Simulation summary

With r²SCAN+rVV10, we obtain for a vacuum-separated HfO2 (101) slab containing 5 cation planes and constructed from the tetragonal structure (space group P42/nmc) (indexed on a 3.6 × 3.6 × 5.2 Å cell, with 4 × (O added as a peroxide) on each face per 45 Å² cell) (remark: not checked against measurements; it may have no barrier to the lower form; only metastable; the k-mesh can miss a band edge) a bulk-referenced electron affinity (average of the two surfaces) of 3.04 eV. Calculations on a vacuum-separated Hf0.5Zr0.5O2 (100) slab containing 7 cation planes and constructed from the tetragonal structure (space group P42/nmc) (indexed on a 3.6 × 3.6 × 5.2 Å cell, Hf and Zr in alternate planes, bare) with one-shot HSE06 on r²SCAN+rVV10 orbitals and geometries (remark: not checked against measurements; it may have no barrier to the lower form; only metastable; the k-mesh can miss a band edge) yield a bulk-referenced electron affinity (average of the two surfaces) of 1.81 eV. With one-shot HSE06 on r²SCAN+rVV10 orbitals and geometries, we obtain for a freestanding rutile-type TiO2 (P42/mnm) nanosheet with (110) faces and a thickness of 6 cation layers (2×1 cell, bare, doped with 1 N for O and 1 F for O per 38 Å² cell, dopants in the middle layers) (remark: not checked against measurements; one-shot gaps come out too wide in this compound; the k-mesh can miss a band edge) an electron affinity of the surface with the higher vacuum level of 4.49 eV, a lower-vacuum-level-side electron affinity of 4.35 eV and a calculated band gap (counting any surface states) of 3.68 eV.